r2SCAN on HSE06 geometries predicts that P on Si's site next to a vacancy of Hf in HfSiO4 [I41/amd] (charge 0, spin 1/2, about C1 symmetry, nucleus: P with 4 O at 1.50 to 1.56 Å, part of the defect, 4.4 Å from the atom with the most spin) (remark: this charge is never the stable one; the isotropic part lacks core polarization) has an isotropic hfcc a(³¹P) of -0.70 MHz and a ³¹P dipolar HFC A$_{dip}$ (A∥ = A$_{iso}$ + 2A_dip) of 0.32 MHz.
PBEsol on HSE06 geometries gives P on the In site adjacent to P on the In site in zinc-blende InP [F$\bar{4}$3m] (charge +1, spin 1/2, about C1 symmetry, nucleus: P with 1 P at 2.23 Å and 3 In at 2.59 to 2.64 Å, 4.1 Å from the atom with the most spin) (remark: this charge is never the stable one; the isotropic part lacks core polarization; in a test radical the isotropic part was over 25% off the all-electron value) an isotropic hfcc a(³¹P) of 86.8 MHz and a ³¹P dipolar HFC A$_{dip}$ (A∥ = A$_{iso}$ + 2A_dip) of 17.5 MHz.